{"formula": "CH2CH(CH)O/Pt(111)", "xc": "r2SCAN+rVV10//rev-vdW-DF2", "remark": "the same calculation in rev-vdW-DF2 missed its lab check; some starts fell apart, so it may be short-lived", "reaction energy to form it from the gases CH4, H2O and H2 [eV]": 4.14}
{"formula": "Cl on O's site in amorphous InGaZnO4 (cooled at 270 K/ps)", "case": "at an O site originally bonded to Ga at 1.90 Å, Ga at 2.04 Å, In at 2.12 Å, In at 2.30 Å, Fermi level at the conduction band minimum, against ½Cl2 and ½O2", "xc": "HSE06 (relaxed in HSE06)", "remark": "a learned potential made the glass; not checked against measurements; one site in one model", "formation energy in charge state -1 [eV]": 3.77}
{"formula": "PF2 on the Si-terminated PtSi(011) surface (axes b < a < c)", "xc": "rev-vdW-DF2", "remark": "this method missed its lab check", "reaction energy to form it from the gases HF, PH3 and H2 [eV]": -1.34}
{"formula": "CH2N adsorbed on Si-terminated ZrSi2(021) (axes c < a < b)", "xc": "r2SCAN+rVV10//rev-vdW-DF2", "remark": "the same calculation in rev-vdW-DF2 missed its lab check", "reaction energy to form it from the gases CH4, NH3 and H2 [eV]": 0.90}